crystal, method, remark, diffusion barrier of the Si_AlV_Al pair along [001] [eV], diffusion barrier of the Si_AlV_Al pair along [13̄0] [eV], E_m of the Si interstitial/interstitialcy along [001] [eV], E_m of the Si interstitial/interstitialcy along [13̄0] [eV]
silicon grain-boundary diffusion along the CSL Σ5 (310)[001] symmetric tilt boundary in face-centred cubic aluminum, PBEsol, the same calculation in r2SCAN missed its lab check, 0.43, 0.76, 0.33, 0.73